DFT results

## SnBe2GeAs4 (I-4), point defect O_As
hybrid DFT (HSE06) results
(0/+) level relative to the valence band maximum: 0.16 eV
(0/+) level's depth below the conduction band minimum: 1.15 eV
(-/0) level relative to the valence band maximum: 0.39 eV
(-/0) level's depth below the conduction band minimum: 0.92 eV
(2-/-) level relative to the valence band maximum: 1.10 eV
(2-/-) level's depth below the conduction band minimum: 0.20 eV

## monoclinic ZrO2 (P21/c), interstitial Ru
r²SCAN with HSE06 band edges results
remark: further charges may be stable
(0/+) level relative to the valence band maximum: 3.62 eV
(0/+) level's depth below the conduction band minimum: 1.59 eV

## Li3AlN2 (Ia-3), C on N's site, site 24d at 0.22 0 0.25
hybrid DFT (HSE06) results
(-/0) level relative to the valence band maximum: 1.92 eV
(-/0) level's depth below the conduction band minimum: 2.23 eV

## Sb2SeS2 (R-3m), Se vacancy
DD-RSH-CAM results
remark: further charges may be stable
(0/2+) level relative to the valence band maximum: 0.71 eV
(0/2+) level's depth below the conduction band minimum: 0.05 eV

## Ruddlesden–Popper Zr2Ba3O7, point defect O_i
r²SCAN with HSE06 band edges results
(0/2+) level relative to the valence band maximum: 0.15 eV

## ZnHgTe2 (P-4m2), point defect Hg_i
hybrid DFT (HSE06) results
remark: further charges may be stable
(0/2+) level relative to the valence band maximum: 0.89 eV
(0/2+) level's depth below the conduction band minimum: 0.08 eV

## Bi3Mg3La (R-3), point defect Ni_Mg
hybrid DFT (HSE06) results
(-/0) level relative to the valence band maximum: 0.10 eV
(-/0) level's depth below the conduction band minimum: 0.95 eV

## a-WO (atomic ratio W:O = 25:75), point defect Mn_W, ⟨…⟩ over sites
DFT (r2SCAN) results
remark: the same calculation in HSE06 failed its lab check; a learned potential made the glass
(4-/3-) level relative to the valence band maximum: 2.65 eV

## ZnAgPO4 (P2_1/c), point defect V_O, on the 4e position, fractional coordinates 0.35, 0.67, 0.12
DD-RSH-CAM results
remark: further charges may be stable
(0/2+) level relative to the valence band maximum: 3.41 eV
(0/2+) level's depth below the conduction band minimum: 2.60 eV

## marcasite-type RuTe2 (Pnnm), Te vacancy
DD-RSH-CAM results
(2-/-) level relative to the valence band maximum: 0.54 eV
(2-/-) level's depth below the conduction band minimum: 0.41 eV

## Ga2CaP2 (P6_3/mmc), point defect H_i
hybrid DFT (HSE06) results
(-/0) level relative to the valence band maximum: 0.01 eV
(-/0) level's depth below the conduction band minimum: 0.75 eV

## CuCdGaS3 (Cm), Cu vacancy
hybrid DFT (HSE06) results
remark: further charges may be stable
(-/0) level relative to the valence band maximum: 0.07 eV
(-/0) level's depth below the conduction band minimum: 1.35 eV

## LaAs2 (P2_1/c), point defect Si_As, on the 4e position, fractional coordinates 0.28, 0.62, 0.45
DD-RSH-CAM results
(-/0) level relative to the valence band maximum: 0.11 eV
(-/0) level's depth below the conduction band minimum: 0.14 eV

## scheelite-type VYO4 (I4_1/a), vanadium interstitial
DD-RSH-CAM results
(4+/5+) level relative to the valence band maximum: 0.70 eV

## Ba2Cu2Cd2S5 (C2/m), N on S's site, site 4i at 0.13 0 0.44
DD-RSH-CAM results
(-/0) level relative to the valence band maximum: 1.41 eV
(-/0) level's depth below the conduction band minimum: 1.35 eV

## AlGaSb2 (P-4m2), point defect Sb_Al
hybrid DFT (HSE06) results
remark: further charges may be stable
(+/2+) level relative to the valence band maximum: 0.52 eV
(+/2+) level's depth below the conduction band minimum: 0.58 eV
(0/+) level relative to the valence band maximum: 1.04 eV
(0/+) level's depth below the conduction band minimum: 0.06 eV

## amorphous TiO2, Pd on Ti's site, mean over sites
hybrid DFT (HSE06) results
remark: this method failed its lab check; a learned potential made the glass
(4-/2-) level relative to the valence band maximum: 3.59 eV
(4-/2-) level's depth below the conduction band minimum: 0.65 eV

## CaGeO3 wollastonite (P-1), N on O's site, site 2i at 0.26 0.32 0.27
r²SCAN with HSE06 band edges results
(2+/3+) level relative to the valence band maximum: 0.47 eV

## MgAg2GeO4 (I-4), point defect Sb_Ge
r²SCAN with HSE06 band edges results
(0/+) level relative to the valence band maximum: 1.93 eV
(0/+) level's depth below the conduction band minimum: 0.05 eV

## beta-SiC, point defect W_Si
r²SCAN with HSE06 band edges results
(+/2+) level relative to the valence band maximum: 1.30 eV
(+/2+) level's depth below the conduction band minimum: 0.93 eV

## WMoS4 (Amm2), F on S's site, site 4d at 0 0.12 0.33
hybrid DFT (HSE06) results
(-/0) level relative to the valence band maximum: 1.33 eV
(-/0) level's depth below the conduction band minimum: 0.20 eV

## GaNa3K6Sb4 (P6_3/mmc), point defect Na_Ga
hybrid DFT (HSE06) results
(0/+) level relative to the valence band maximum: 0.34 eV
(0/+) level's depth below the conduction band minimum: 1.04 eV
(-/0) level relative to the valence band maximum: 0.50 eV
(-/0) level's depth below the conduction band minimum: 0.88 eV
(2-/-) level relative to the valence band maximum: 1.27 eV
(2-/-) level's depth below the conduction band minimum: 0.10 eV

## ScPSe3S (P-1), S vacancy
r²SCAN+rVV10 with HSE06 band edges results
remark: further charges may be stable
(+/2+) level relative to the valence band maximum: 0.19 eV
(+/2+) level's depth below the conduction band minimum: 1.81 eV
(0/+) level relative to the valence band maximum: 0.41 eV
(0/+) level's depth below the conduction band minimum: 1.60 eV

## PbFCl-type SrClF, point defect H_i
r²SCAN with HSE06 band edges results
remark: further charges may be stable
(-/+) level relative to the valence band maximum: 4.52 eV
(-/+) level's depth below the conduction band minimum: 2.85 eV